Calculated properties

Al5CuZr2 (P4/mmm, #123)
functional: r²SCAN
density: 4.76 g/cm³
energy above competing phases: 22 meV/atom
cohesive energy: 4.66 eV/atom
states at Fermi level: 0.26 per eV per atom

ordered CdTe0.5Se0.5 (R3m, #160)
functional: r²SCAN+rVV10
density: 5.70 g/cm³
energy above competing phases: 19 meV/atom
cohesive energy: 2.57 eV/atom

Co2Ni (I4/mmm, #139)
functional: r²SCAN
density: 9.13 g/cm³
energy above competing phases: 30 meV/atom
cohesive energy: 4.69 eV/atom
states at Fermi level: 0.78 per eV per atom

As2STe2 (R-3m, #166)
functional: r²SCAN+rVV10
density: 5.66 g/cm³
energy above competing phases: 31 meV/atom
cohesive energy: 2.88 eV/atom

AgS7SiSm3 (P63, #173)
functional: HSE
density: 5.25 g/cm³
energy above competing phases: -11 meV/atom

Ba12La7LuNb8O60Ti8 (P3m1, #156)
functional: r²SCAN
density: 6.29 g/cm³
energy above competing phases: 47 meV/atom
cohesive energy: 6.65 eV/atom

MnO3V-II
functional: r²SCAN+U
density: 5.11 g/cm³
energy above competing phases: 57 meV/atom

MgSb2Te4 (R-3m, #166)
functional: r²SCAN+rVV10
density: 5.90 g/cm³
energy above competing phases: 18 meV/atom
cohesive energy: 2.84 eV/atom

AlCd2CuS4 (I-4, #82)
functional: r²SCAN
density: 4.27 g/cm³
energy above competing phases: 7 meV/atom
cohesive energy: 3.56 eV/atom

MgNi4O8 (R-3m, #166)
functional: r²SCAN+U
density: 4.81 g/cm³
energy above competing phases: 57 meV/atom

CsHoS2 (R-3m, #166)
functional: r²SCAN+rVV10
density: 5.32 g/cm³
energy above competing phases: -102 meV/atom

AlFe3Ga2Si3 (Cmcm, #63), non-spin-polarized
functional: r²SCAN
density: 6.15 g/cm³
cohesive energy: 4.31 eV/atom
states at Fermi level: 0.24 per eV per atom

BaBi2O4 (C2/m, #12)
functional: r²SCAN+rVV10
density: 7.78 g/cm³
energy above competing phases: -11 meV/atom
cohesive energy: 4.52 eV/atom

tetragonal copper tetraiodomercurate
functional: r²SCAN
density: 5.93 g/cm³
energy above competing phases: 3 meV/atom
cohesive energy: 2.17 eV/atom
expt.: density 6.116 g/cm³ (tetragonal (red))

ordered Mg0.2Zn0.8Se (P3m1, #156)
functional: r²SCAN+rVV10
density: 4.88 g/cm³
energy above competing phases: 17 meV/atom
cohesive energy: 3.13 eV/atom

Ba2LaPaO6 (Fm-3m)
functional: r²SCAN
density: 6.64 g/cm³
energy above competing phases: 85 meV/atom
cohesive energy: 6.63 eV/atom

BeMgSe2 (I-42d, #122)
functional: r²SCAN+rVV10
density: 3.76 g/cm³
energy above competing phases: 53 meV/atom
cohesive energy: 3.93 eV/atom

InNi2Pr2 (P4/mbm, #127)
functional: r²SCAN
density: 7.76 g/cm³
energy above competing phases: 25 meV/atom
states at Fermi level: 0.65 per eV per atom

BaN2Zr (P4/nmm, #129)
functional: DFT-LDA
density: 6.13 g/cm³
energy above competing phases: -93 meV/atom

chalcopyrite silver selenogallate
functional: r²SCAN
density: 5.60 g/cm³
energy above competing phases: -40 meV/atom
cohesive energy: 3.23 eV/atom
expt.: density 5.84 g/cm³ (chalcopyrite, X-ray), cohesive energy 3.651 eV per atom (mass spectrometry)

AlCu7 (Fm-3m, #225)
functional: r²SCAN
density: 8.32 g/cm³
energy above competing phases: 9 meV/atom
cohesive energy: 3.95 eV/atom
states at Fermi level: 0.25 per eV per atom

Al2CaS2Se2 (Fddd, #70)
functional: r²SCAN
density: 3.18 g/cm³
energy above competing phases: 2 meV/atom
cohesive energy: 4.41 eV/atom

Al35As36Zn (P-3m1, #164), non-spin-polarized
functional: r²SCAN
density: 4.73 g/cm³
cohesive energy: 3.50 eV/atom
states at Fermi level: 0.181 per eV per atom

Al6Ge5 (R-3c, #167)
functional: r²SCAN+rVV10
density: 3.97 g/cm³
energy above competing phases: 47 meV/atom
cohesive energy: 3.84 eV/atom

CrO32W7Zn16 (C2, #5)
functional: r²SCAN+U
density: 6.57 g/cm³
energy above competing phases: 197 meV/atom
states at Fermi level: 0.14 per eV per atom

IrPt5 (P-3m1)
functional: r²SCAN
density: 21.39 g/cm³
energy above competing phases: 27 meV/atom
cohesive energy: 5.89 eV/atom
states at Fermi level: 1.62 per eV per atom

metamunirite (sodium vanadium trioxide)
functional: r²SCAN+rVV10
density: 3.05 g/cm³
energy above competing phases: 8 meV/atom
cohesive energy: 5.43 eV/atom
expt.: density 2.92 g/cm³ (β, metamunirite, calculated from unit cell, X-ray)

Ca2Pt3O8 (C2/m)
functional: r²SCAN
density: 7.74 g/cm³
energy above competing phases: 19 meV/atom
cohesive energy: 4.90 eV/atom

Ag2BaMg5 (Immm, #71)
functional: r²SCAN
density: 3.85 g/cm³
energy above competing phases: 25 meV/atom
cohesive energy: 2.19 eV/atom
states at Fermi level: 0.62 per eV per atom

ordered Mg0.6Hg0.4Se (Imm2, #44)
functional: r²SCAN+rVV10
density: 5.32 g/cm³
energy above competing phases: 35 meV/atom
cohesive energy: 2.99 eV/atom

C5Hf4Ta (R-3m, #166)
functional: r²SCAN
density: 13.02 g/cm³
energy above competing phases: 12 meV/atom
cohesive energy: 8.17 eV/atom
states at Fermi level: 0.18 per eV per atom

F2O3Te2 (P-1, #2)
functional: r²SCAN+rVV10
density: 5.71 g/cm³
energy above competing phases: -20 meV/atom
cohesive energy: 3.76 eV/atom